Computed values

Compound; System; Theory; Remark; Result
single ruthenium atom substituted into the niobium lattice 4.6 Å beneath the (110) face; -; rev-vdW-DF2; this method missed its lab check on pure metals; energy to replace one niobium atom with ruthenium using the elemental solids as reservoirs -1.07 eV
Al in place of one Si atom 0.3 Å below the Si-terminated C49-TiSi2(021) surface; axes a < c < b; RPBE on rescaled rev-vdW-DF2 geometries; "the same calculation in rev-vdW-DF2 missed its lab check on pure metals; the real surface would probably be partly covered by its own adatoms"; "energy to replace one silicon atom with aluminum using the elemental solids as reservoirs 0.32 eV; segregation energy relative to the equivalent site 5.1 Å below the surface (negative if this site is favored) 0.18 eV"
one C solute atom at a substitutional site 4.0 Å under the FM Co(0001) surface; C shifts off the site during geometry optimization; BEEF-vdW on rescaled rev-vdW-DF2 geometries; the same calculation in rev-vdW-DF2 missed its lab check on pure metals; substitutional defect formation energy E_f (μ_C from gas-phase CH4 minus 2 H2, μ_Co from the ferromagnetic elemental solid) 3.72 eV
P in place of one Al atom 4.7 Å below the Al-terminated θ-CuAl2(001) surface; -; RPBE on rescaled rev-vdW-DF2 geometries; the same calculation in rev-vdW-DF2 missed its lab check on pure metals; E_form(P_Al) with respect to PH3(g) − 3/2 H2(g) and solid Al 0.80 eV
Nb in place of one Al atom in the top plane of the Al/Sc-terminated Al3Sc(111) surface; -; r2SCAN+rVV10 on rescaled rev-vdW-DF2 geometries; the same calculation in rev-vdW-DF2 missed its lab check on pure metals; "energy to replace one aluminum atom with niobium using the elemental solids as reservoirs 1.56 eV; segregation energy relative to the equivalent site 4.9 Å below the surface (negative if this site is favored) 0.34 eV"
single Sn-for-Al substitution 4.1 Å under the mixed Al–Co termination of CoAl(110); -; r2SCAN+rVV10 on rescaled rev-vdW-DF2 geometries; "the same calculation in rev-vdW-DF2 missed its lab check on pure metals; the slab may have a lower magnetic state"; formation energy of substitutional Sn on the Al site (relative to bulk solid α-Sn and Al) 2.12 eV
single magnesium atom substituted into the aluminum lattice 4.7 Å beneath the (111) face; -; BEEF-vdW on rescaled rev-vdW-DF2 geometries; the same calculation in rev-vdW-DF2 missed its lab check on pure metals; energy to replace one aluminum atom with magnesium using the elemental solids as reservoirs 0.15 eV
Al-terminated Al3Ti(110) surface with one Al atom at 1.1 Å depth replaced by Ag; -; RPBE on rescaled rev-vdW-DF2 geometries; the same calculation in rev-vdW-DF2 missed its lab check on pure metals; "energy to replace one aluminum atom with silver using the elemental solids as reservoirs 0.98 eV; segregation energy relative to the equivalent site 4.0 Å below the surface (negative if this site is favored) -0.44 eV"
Hf in place of one Ni atom 4.0 Å below the Ni/Si-terminated NiSi(111) surface; axes b < a < c; rev-vdW-DF2; "this method missed its lab check on pure metals; metastable, as a structure with a displaced host atom lies lower"; Hf-on-Ni substitutional formation energy E_form with chemical potentials from the elemental solids (Ni ferromagnetic) 1.91 eV
single O-for-Si substitution 1.9 Å under the mixed Co–Si termination of CoSi2(110); O shifts off the site during geometry optimization; BEEF-vdW on rescaled rev-vdW-DF2 geometries; "the same calculation in rev-vdW-DF2 missed its lab check on pure metals; metastable, as the impurity lies lower away from the site"; "ΔE for host + H2O(g) → host with O replacing one Si + H2(g) + Si(s) 2.29 eV; segregation energy relative to the equivalent site 3.8 Å below the surface (negative if this site is favored) -0.53 eV"
Sb-doped Ru(10-10) (one substitutional Sb in the topmost layer); -; BEEF-vdW on rescaled rev-vdW-DF2 geometries; the same calculation in rev-vdW-DF2 missed its lab check on pure metals; "E_form(Sb_Ru) with respect to SbH3(g) − 3/2 H2(g) and solid Ru -3.21 eV; segregation energy relative to the equivalent site 4.6 Å below the surface (negative if this site is favored) -2.73 eV"
substitutional S on one Si site 0.5 Å below the Si-terminated (112) surface of tetragonal MoSi2; -; BEEF-vdW on rescaled rev-vdW-DF2 geometries; "the same calculation in rev-vdW-DF2 missed its lab check on pure metals; metastable, as a structure with a displaced host atom lies lower"; "ΔE for host + H2S(g) → host with S replacing one Si + H2(g) + Si(s) -0.34 eV; segregation energy relative to the equivalent site 4.4 Å below the surface (negative if this site is favored) -1.45 eV"
one boron atom incorporated in gamma-phase TiAl at the aluminum lattice site 2.7 Å below the (110) surface terminated by aluminum; Miller indices refer to the four-atom cell; r2SCAN+rVV10 on rescaled rev-vdW-DF2 geometries; "the same calculation in rev-vdW-DF2 missed its lab check on pure metals; the slab may have a lower magnetic state"; "E_form(B_Al) with respect to BH3(g) − 3/2 H2(g) and solid Al 0.80 eV; segregation energy relative to the equivalent site 5.5 Å below the surface (negative if this site is favored) 0.11 eV"
single Br-for-Ir substitution 2.3 Å under the mixed Al–Ir termination of IrAl(110); -; r2SCAN+rVV10 on rescaled rev-vdW-DF2 geometries; the same calculation in rev-vdW-DF2 missed its lab check on pure metals; "E_f(Br_Ir) vs. HBr(g) − 0.5 H2(g) and solid Ir 5.33 eV; segregation energy relative to the equivalent site 4.4 Å below the surface (negative if this site is favored) -1.45 eV"
Si-terminated PtSi(011) surface with one Si atom at 3.1 Å depth replaced by Pt; shortest axis b, longest axis c; RPBE on rescaled rev-vdW-DF2 geometries; the same calculation in rev-vdW-DF2 missed its lab check on pure metals; "energy to replace one silicon atom with platinum using the elemental solids as reservoirs 1.11 eV; segregation energy relative to the equivalent site 5.1 Å below the surface (negative if this site is favored) 0.03 eV"
Si-terminated TaSi2(10-12) surface with one Si atom at 4.2 Å depth replaced by Hf; -; rev-vdW-DF2; this method missed its lab check on pure metals; energy to replace one silicon atom with hafnium using the elemental solids as reservoirs 1.52 eV
substitutional Ga on the W site in amorphous W2N; site average; PBEsol on r2SCAN geometries; "not checked against measurements; a learned potential made the glass"; substitutional energy with respect to bulk gallium and bulk tungsten -0.19 eV
Pt in place of one Al atom 4.2 Å below the Al/Ru-terminated RuAl(110) surface; -; BEEF-vdW on rescaled rev-vdW-DF2 geometries; the same calculation in rev-vdW-DF2 missed its lab check on pure metals; energy to replace one aluminum atom with platinum using the elemental solids as reservoirs 1.81 eV
single Ti-for-Si substitution 4.4 Å under the mixed Co–Si termination of CoSi(100); -; RPBE on rescaled rev-vdW-DF2 geometries; "the same calculation in rev-vdW-DF2 missed its lab check on pure metals; the clean slab may be magnetic"; energy to replace one silicon atom with titanium using the elemental solids as reservoirs 0.21 eV
Ti in place of one Si atom 5.1 Å below the Si/Ti-terminated Ti5Si3(0001) surface; -; r2SCAN+rVV10 on rescaled rev-vdW-DF2 geometries; "the same calculation in rev-vdW-DF2 missed its lab check on pure metals; the slab may have a lower magnetic state"; energy to replace one silicon atom with titanium using the elemental solids as reservoirs 3.23 eV
single bromine atom substituted into the molybdenum lattice 2.1 Å beneath the (110) face; -; rev-vdW-DF2; this method missed its lab check on pure metals; "E_f(Br_Mo) vs. HBr(g) − 0.5 H2(g) and solid Mo 3.56 eV; segregation energy relative to the equivalent site 4.4 Å below the surface (negative if this site is favored) 0.24 eV"
Ge-doped W(100) (one substitutional Ge in the topmost layer); -; BEEF-vdW on rescaled rev-vdW-DF2 geometries; the same calculation in rev-vdW-DF2 missed its lab check on pure metals; "energy to replace one tungsten atom with germanium using the elemental solids as reservoirs -1.63 eV; segregation energy relative to the equivalent site 4.6 Å below the surface (negative if this site is favored) -3.22 eV"
Si-terminated NiSi2(111) surface with one Si atom at 1.4 Å depth replaced by I; -; rev-vdW-DF2; "this method missed its lab check on pure metals; metastable, as the impurity lies over 1 eV lower away from the site"; "E_f(I_Si) vs. HI(g) − 0.5 H2(g) and solid Si 3.69 eV; segregation energy relative to the equivalent site 4.6 Å below the surface (negative if this site is favored) -0.06 eV"
Ru in place of one Pt atom 2.3 Å below the Pt(111) surface; -; r2SCAN+rVV10 on rescaled rev-vdW-DF2 geometries; the same calculation in rev-vdW-DF2 missed its lab check on pure metals; "energy to replace one platinum atom with ruthenium using the elemental solids as reservoirs 0.00 eV; segregation energy relative to the equivalent site 4.6 Å below the surface (negative if this site is favored) 0.00 eV"